Computed values

Q: What does transition-state theory on HSE06-D3(BJ)//r2SCAN+rVV10 give for the reaction O-[C8H11O2Si]* + MoCl5 → O-MoCl4* + [C8H11O2Si]Cl at a full inhibitor layer of trimethoxy(phenyl)silane (bound by SiPh(OMe)3 + H* → SiC8H11O2* + CH4O; 2.1 per nm²) on amorphous SiO2 with 4.1 OH per nm² (1.45 nm² cell, gas at 10 Pa) (remark: not checked against measurements; an unconfirmed saddle; one patch of a glass that a learned potential made; the slab has a lower form; with estimated vibrations)?
A: The log10 of the surface reaction rate constant relative to the adsorbed state, k in s⁻¹, T = 400 °C is -5.3.